Calculated properties

PET-OMat-S (machine-learned potential) gives MgHg$_3$Zn$_2$Te$_6$ (#156) (remark: without LO-TO splitting) a maximum zone-center phonon frequency (no LO-TO splitting) of 260 1/cm.

DFT-PBEsol predicts that LiIO3 (P63) has a static dielectric constant ε$_0$ of 8.9. Measurements on it find a static permittivity of 6.6 (for longitudinal-wave transducer element).

DFT-PBEsol gives PbSn$_2$SSe$_2$ (#164) ((11$\bar{2}$0) plane strained biaxially by -3.6%, remaining dimensions unchanged) (remark: doubtful) a ΔE vs. the undeformed cell of 32.03 meV/atom.

GW (G₀W₀@PBEsol) predicts that CdZn$_3$F$_8$ (#12) has a computed smallest valence-to-conduction band gap at the same k-point of 6.483 eV.

GLLB-SC gives lead(II) chloride (#136) (using the CaCl$_2$ cell parameters) a harmonic mean of the directional hole effective masses of 0.923 m₀.

PET-OMAD-S (machine-learned potential) gives TaCuAl (#38) (under an applied pressure of 6 GPa) a volume per atom of 13.7 Å3/atom.

DFT-PBE predicts that W$_6$Mo (#148) (+1.5% equibiaxial strain in (0001)) has a ΔE vs. the undeformed cell of 11.68 meV/atom and an average in-plane stress (σ$_{xx}$ + σ$_{yy}$)/2 (tensile > 0) of 7.703 GPa.

PBE+D3(BJ) gives WMoSe$_2$Te$_2$ (#44) a longest W–neighbour distance in the first coordination sphere of 2.723 Å.

DFT-PBEsol predicts that B2 NiMn (#221) has an enthalpy of formation of 0.03 eV per atom.

DFT-r2SCAN gives SrMnPb$_2$ (#139) (remark: not the ground state) a volume per atom of 30.5 Å3/atom.

DFT-r2SCAN predicts that Ru3NiGeSi3 (Pm) (on the lattice of Pt3NiGeSi3) has a computed band gap of 0.00 eV.

DFT-PBEsol predicts that a 2D sheet of tungsten ditelluride (under an in-plane biaxial strain of +1.5%) has a mean distance to the closest neighbouring atom of 2.735 Å, an out-of-plane distance between the outermost atoms of 4.121 Å, a shortest bond length from W to its first coordination sphere of 2.694 Å and a longest W–neighbour distance in the first coordination sphere of 2.858 Å.

DFT-PBEsol gives defect chalcopyrite cadmium thioaluminate a static dielectric constant ε$_0$ of 8.2.

SevenNet-0 (machine-learned potential) predicts that Sn2CdSeTe2 (P3m1) has a minimum optical phonon frequency ω$_{min}$ at the Γ point (imaginary modes negative) of 20.63 1/cm.

vdW-DF-C09 gives dirhodium phosphide (#62) (remark: doubtful: it includes the strain energy of another functional's geometry) an enthalpy of formation of -0.63 eV per atom.

DFT-PBE gives ZnSiO3 (C2/m) (-2.4% biaxial strain in the (010) plane) an average in-plane stress (σ$_{xx}$ + σ$_{yy}$)/2 (tensile > 0) of -9.805 GPa.